Calculated properties

Within PBEsol ΔSCF on r2SCAN geometries, a pair made of In on the Ga site and F in an interstitial position in wurtzite GaN (charge -1, atom: In with 4 N at 2.12 to 2.13 Å and 1 F at 2.48 Å, part of the defect) (remark: such values missed their lab check, which had only other elements) is found to have an In 3d BE shift referenced to the indium-on-gallium defect with charge 0 of -0.39 eV. substitutional Ga on the Si site near the interface of Si3N4 on the polar faces of GaN (1.7 Å inside the a-Si3N4 layer, measured from interface 1 with the Ga-face (0001) of GaN, site bonded to 4 N atoms) was studied in HISS (remark: one site in one model; shallow levels aren't counted), where its charge state with minimum formation energy at the GaN VBM equals 1 e and its stable charge state at the CBM of GaN equals -1 e. Within r2SCAN+rVV10//rev-vdW-DF2, the reaction H2O* → OH* + H* on Ir(111) precovered with 1.9 hfac per nm² (1.61 nm² cell, hfac: hexafluoroacetylacetonate) (remark: the same calculation in rev-vdW-DF2 missed its lab check on clean surfaces' barriers; the layer rearranges into a higher form than its reference, and a lower one may exist; any barrier to entering the layer is left out) is found to have an energy of the activated complex relative to the reactant in the gas phase of -0.03 eV. A surface Si atom (bonded to 3 N, and to Cl of the adsorbate; 0.4 Å above the adsorbate-free surface's top heavy atom) beside reacted SiH2Cl2 (split into ClH2Si (on N) and Cl (on Si)) on clean (10-10) surface of β-Si3N4 (adsorption density 0.76 nm⁻²) was studied in r2SCAN+rVV10 (remark: other products may be lower), where its shortest Si–N bond equals 1.69 Å, its longest Si–N bond equals 1.76 Å and its surface–adsorbate Si–Cl bond length equals 2.04 Å.